Calculated properties

Lu2CoGe6 in Amm2, orthorhombic / r²SCAN / bulk modulus K: 94 GPa
LaY2OsSi2 in Pnma, orthorhombic / r²SCAN / magnetic moment: 0.00 Bohr magnetons per atom
Pr2Co2GaC in Immm, orthorhombic / r²SCAN, with independent particles / imaginary refractive index k of the film at 193 nm: 1.92 / film refractive index at 193 nm: 1.38 / thickness giving an optical density (OD) of 3 at a wavelength of 193 nm: 57 nm
Li2Ca3Zn2P4 in C2/m, monoclinic / r²SCAN+rVV10 / density ρ: 2.99 g/cc / energy relative to competing phases: 62 meV/atom / cohesive energy: 3.47 eV atom⁻¹
KIr2O6 in P-31m, trigonal / r²SCAN / bulk modulus K: 59 GPa
BeGeAs2(101) surface in I-42d, tetragonal / r²SCAN / surface energy: 0.97 J m-2
Hf2MoIr(331) surface in Fm-3m, cubic / r²SCAN / electron work function: 4.02 eV
PbPo in Fm-3m / HSE06 / ΔHf: -0.35 eV atom⁻¹